Calculated properties

With HISS, we obtain for a Si vacancy near the Si(001)/pseudomorphic Ge interface (7.5 Å into the Si from interface 1, at a site bonded to 4 Si, Fermi level at the VBM of Ge, against Si) (remark: one site in one model; not checked against measurements) a formation energy of the defect with charge q = 0 of 4.85 eV, a formation energy of the defect with charge q = -1 of 4.72 eV and a formation energy of the defect with charge q = -2 of 4.90 eV.

Calculations on gaseous Hf(NMe2)3(OAc) (name: (acetato)tris(dimethylamido)hafnium) with binary-encounter-Bethe (BEB) theory on G0W0 levels//ωB97X-D3(BJ) (remark: not checked against measurements) yield a peak total electron-impact ionisation cross-section of 39.3 Å² and an electron energy at the ionization cross section maximum of 76 eV.

Calculations on the aqueous cleavage of the Ga-As bond of Ga(OH)2(H2O)-AsH2 (a cluster model of GaAs) by HCl (3 further explicit waters, etchant at 1 mol/L, its parts already together, a path on which the metal first binds the new group) with LC-ωPBE-D3(BJ)/SMD//B3LYP-D4 (remark: this method missed its lab check; includes the metal's uptake of water; the metal may hold too few waters) yield a reactant-complex free energy at 25 °C, referenced to the free reactants of -24.6 kJ/mol, a first transition-state free energy referenced to the reactants at infinite separation (gallium–chlorine bond formation, 25 °C) of -6.0 kJ/mol, a free energy of intermediate 1 (bond not yet cleaved, new ligand other than water bound to the metal) at 25 °C with respect to the separated reactants of -55.8 kJ/mol, a G_rel of the 2nd TS (H transfer, 25 °C, reference: reactants at infinite separation) of 12.2 kJ/mol, a free energy of intermediate 2, with the bond unbroken and a new non-aqua ligand on the metal centre, relative to the isolated reactants at 25 °C of -25.0 kJ/mol and a ΔGPC relative to isolated reactants (T = 25 °C) of -42.5 kJ/mol.

With r2SCAN+rVV10, we obtain for the band of the umbrella of CH3 bonded to N (mixed with the antisymmetric deformation of CH3 bonded to N; 6 modes per cell) at the reacting site after the step B-O-H* + Hf(NMe2)4 → B-O-Hf(NMe2)3* + HNMe2 (earlier: BCl3 binds at O-H and loses Cl as HCl, then H2O replaces the grafted group's Cl with OH, releasing HCl (twice)) on α-cristobalite SiO₂(101) surface with 4.9 single silanol groups per nm² (1.6 nm² per periodic cell) (remark: such values missed their lab check in r2SCAN+rVV10; the product may have lower forms) an intensity-weighted mean harmonic frequency of 1440 cm^-1 and a harmonic freq. (deuterated, H → D) of 1086 cm^-1.

With PBEsol (partly with r2SCAN force constants) + T-matrix and Boltzmann transport, we obtain for Mg_Sn in rutile tin dioxide (space group P4₂/mnm, #136) (defect charge -1, spin moment 1 μB, n_def = 1×10²⁰ cm⁻³, scattering by free carriers excluded, direction-averaged) (remark: the same calculation in r2SCAN missed its lab check on dopants that give free carriers; the defect's scattering is probably a little low; leaves out scattering by the defect's spin or reorientation; the change in the bonds probably reaches beyond the atoms calculated; sensitive to a small gap between the defect's levels) a κL (300 K, boundary MFP 20 nm) of 8.72 W/m-K, a κL (300 K, boundary MFP 100 nm) of 14.5 W/m-K and a κL (300 K, boundary MFP 1000 nm) of 21.4 W/m-K.

Calculations on the C_Al-Mg_Al associate in α-alumina (energetically preferred configuration in each charge state) with HSE06 hybrid DFT (remark: the supercell may bias an open shell's anisotropy; not checked against measurements) yield a CTL (0/-1) referenced to the valence band edge, cell volume changed hydrostatically by -1.5% of 5.153 eV, a CTL (0/-1) referenced to the valence band edge, cell volume changed hydrostatically by +1.5% of 5.234 eV, an ε(0/-1) − E_VBM at -2% biaxial (001) strain of 4.979 eV, an ε(0/-1) − E_VBM at +2% biaxial (001) strain of 5.200 eV, a CTL (0/-1) from the valence band edge at -1% strain, [100] uniaxial loading, most favourable orientation of 5.147 eV and a CTL (0/-1) from the valence band edge at +1% strain, [100] uniaxial loading, most favourable orientation of 5.198 eV.

With PBEsol + Kubo-Greenwood, we obtain for Zr randomly substituted for Ti in titanium disilicide (TiSi₂) (space group Fddd, #70) (concentration 74% on the titanium sublattice, 24.8 per 100 sites overall, frozen ions, orientationally averaged) (remark: the extrapolation to zero broadening is over 20% unsure; unreliable and perhaps mostly an artifact, as the method gives even the perfect crystal a sizable resistivity) a ρ_res of 3.9 micro-ohm cm and a ρ_res/c (c = defect concentration) of 0.16 μΩ cm per % of sites.

Calculations on gaseous MnCp(CO)2(PH3) (name: dicarbonyl(cyclopentadienyl)(phosphine)manganese) with ωB97M-V without VV10//ωB97X-D3(BJ) (remark: not checked against measurements) yield an isotropic static electronic polarizability of 19.7 Å3.

Calculations on Sb-for-Bi substitution in a freestanding monolayer of BiOCl with r2SCAN+rVV10 with spin–orbit coupling (remark: one charge is never the lowest in HSE06 (negative U); such values missed their lab check) yield an ε(+2/+1) − Ev of 0.90 eV, an Ec − ε(+2/+1) of 1.95 eV, a (+2/+1) transition level referenced to vacuum of -6.84 eV, an ε(+1/0) − Ev of 0.40 eV, an Ec − ε(+1/0) of 2.45 eV and a (+1/0) transition level referenced to vacuum of -7.34 eV.

Calculations on Cl on O's site in amorphous Ga-Zn oxide (Ga:Zn = 5:1) (mean over sites) with HSE06 (relaxed in HSE06) (remark: a learned potential made the glass; not checked against measurements; a lower hop is often missed; one hop doesn't show how mobile it is) yield a lowest single-jump migration energy of Cl (charge +1) of 1.64 eV.

Calculations on *CH₃CCHC(CH₃)O → *CH₃C(O)CHCCH₂ + *H on the Al/Ru-terminated RuAl(110) facet with rev-vdW-DF2 yield a C–H distance in the transition state, breaking bond of 1.56 Å, an abs(ν_imag) at the TS, rigid slab of 891 cm^-1, a transition-state net Bader charge of the adsorbate of -1.11 e and a zero-point energy correction to the forward activation energy of -0.13 eV.

Calculations on CH₃CH(CH₃)OH* → CH₃CH(CH₂)OH* + H* on Ru(0001) precovered with 2.9 PF₃/nm² (slab cell with a surface area of 1.02 nm²) with harmonic transition-state theory on RPBE//rev-vdW-DF2 (remark: may be too fast, as any rise to the separated fragments isn't counted) yield a log₁₀ of the forward rate constant kf (s⁻¹) at 200 °C of 2.9, a log₁₀ of the forward rate constant kf (s⁻¹) at 300 °C of 4.5 and a log₁₀ of the forward rate constant kf (s⁻¹) at 400 °C of 5.6.

Calculations on O interstitial near the amorphous HfO₂/amorphous In₂O₃ interface (inside the amorphous In₂O₃ film, 5.0 Å off interface 2, +2 state bonded to 2 indium and 1 oxygen, -2 state bonded to 3 indium) with TASK (remark: one site in one model; includes a wider rearrangement of the stack; the defect moves or rebonds away from this site; not converged with the cell's size; its depth differs with its charge; the same calculation in HSE06 missed its lab check) yield an effective U for charge state +1 of -0.53 eV and an effective U for charge state 0 of 1.37 eV.

With LC-ωPBE-D3(BJ)/SMD//B3LYP-D4, we obtain for aqueous Ge–Ge hydrolysis of the germanium model cluster Ge(OH)₂F–GeH₃ (direct mechanism in pure water, no adduct, 3 extra explicit H2O, alternative to the lowest-energy path found) (remark: this method missed its lab check; a structure keeps a stray imaginary mode; ωB97M-V's barriers for Ge and SiGe are far above those from measured etch rates) a largest free energy barrier at 25 °C measured from the reactants or any preceding minimum of 179.7 kJ/mol.

Calculations on an O atom (neighbours Ga at 1.82 Å (which has 4 O), Ga at 2.04 Å (6 O), In at 2.17 Å (4 O); 4.14 Å from the defect) at an O vacancy holding one H (charge 0; as H on metal; the missing O was bonded to 2 In and 2 Zn; nearest metals Zn at 1.9 Å, In at 2.3 Å, In at 2.3 Å, Zn at 2.5 Å and Zn at 3.1 Å) in amorphous indium gallium zinc oxide with an atomic ratio of In:Ga:Zn = 3:1:1 with HSE06 on r2SCAN geometries (remark: a learned potential made the glass; it may ionize in a larger cell; this form is never the stable one in HSE06) yield a site-projected s spin magnetisation (PAW sphere) of 0.010 electrons and an atomic p spin population (PAW sphere) of 0.056 electrons.

Calculations on the reaction Al(CH3)2Cl* → Al(CH3)Cl* + CH3* on Al/Sc-terminated Al3Sc(111) precovered with 2.5 Me-amd per nm² (2.03 nm² cell, Me-amd: N,N'-dimethylacetamidinate) with RPBE//rev-vdW-DF2 (remark: the layer rearranges into a higher form than its reference, and a lower one may exist; the reactant is unbound in this method, so this means little) yield an activation barrier relative to the adsorbed reactant of 1.02 eV.

Calculations on Br_O in zinc oxide (ZnO) (charge state +1, free-carrier scattering neglected, defect concentration 1 × 10²⁰ cm⁻³, directionally averaged) with PBEsol (partly with r2SCAN force constants) + T-matrix and Boltzmann transport (remark: the same calculation in r2SCAN missed its lab check on dopants that give free carriers; the defect's scattering is probably a little low) yield a κL at 200 K of 42.7 W/m-K, a κL at 400 K of 22.0 W/m-K and a κL at 600 K of 14.5 W/m-K.

With DFT (PBEsol), we obtain for oxygen atoms inserted at random interstitial positions in cobalt aluminide (CoAl) (space group Pm-3m, #221) (concentration of 6.1 per 100 lattice sites, magnetic moments initialized parallel) (remark: the interstitials may not be on their most stable site; not fully relaxed) a typical O–O nearest-neighbor distance of 3.43 Å, a typical nearest-neighbor distance from O to Al of 1.87 Å, a typical nearest-neighbor distance from O to Co of 1.85 Å, a typical Al–Al nearest-neighbor distance of 2.78 Å, a typical nearest-neighbor distance from Al to Co of 2.37 Å and a typical Co–Co nearest-neighbor distance of 2.78 Å.

With r2SCAN+rVV10, we obtain for a supported Re_5 cluster on a single layer of MoSe₂ (prior to any reaction with the substrate) (remark: this method missed its lab check) an energy difference between heaped or upright and flat-lying structures (former minus latter) of -1.91 eV.

With HSE06 on r2SCAN geometries, we obtain for an extra W atom in amorphous LaAlO3 (charge +3, Fermi level at mid-gap, mean over cells' lowest sites) (remark: not checked against measurements; a learned potential made the glass) a dissolution energy with respect to a free W atom of -5.97 eV.

Calculations on N on O's site next to a vacancy of Ga in β-Ga2O3 (space group C2/m) (on the Ga site with 4 O neighbours at a mean 1.84 Å and the O site with 3 Ga neighbours at a mean 1.87 Å, net spin 0 μB at charge +2 and 1 μB at charge +1) with HSE06 hybrid DFT (remark: one charge is never the lowest (negative U); the same atoms are lower as another defect; it has rearranged away from the named sites; the host also self-traps holes; such values missed their lab check) yield a PL band width W(0 K) for hole capture by the +1 state of 0.62 eV.

Calculations on the Li_Mg-V_Mg associate in magnesium oxide (MgO) (charge 0, spin 1/2, about C2v symmetry, nucleus: Mg with 6 O at 2.02 to 2.32 Å, 2.32 Å from the atom with the most spin, mean of 4 alike) with DD-PBE0 on HSE06 geometries (remark: the isotropic part lacks core polarization) yield an isotropic part of the ²⁵Mg hyperfine tensor of 0.56 MHz and a ²⁵Mg axial hyperfine parameter b (A∥ = a + 2b) of -0.18 MHz.

With HSE06 on r2SCAN geometries, we obtain for ZnO:Bi (P63mc, [Bi] = 2.6×10²¹ cm⁻³, 6.25% of Zn sites) (periodic neutral impurities, r2SCAN lattice of the undoped host, spin-orbit coupling neglected) (remark: not checked against measurements) a mean position of the Bi p level within the conduction band, referenced to Ev of 5.17 eV, a bottom of the Bi p level in the conduction band (above the valence band edge) of 4.84 eV, a highest energy of the Bi p-derived level in the conduction band, above the VBM of 5.80 eV, an occupation of the Bi p-like state in the conduction band of 0.0 % and a share on Bi of the Bi p level in the conduction band of 38 %.

With rev-vdW-DF2, we obtain for an ordered monolayer of the carboxylic acid C7H6O2 (R-COOH → RCOO* + H*, R = phenyl, H* on a surface anion) on ZrO₂(001) (monoclinic, clean surface) (molecular coverage 3.73 nm⁻², 1 per periodic cell) (remark: this kind of calculation missed its lab check; includes a rearrangement of the surface) a monolayer height, measured from the uncoated surface's highest atom to the molecules' highest atom with H omitted of 4.8 Å.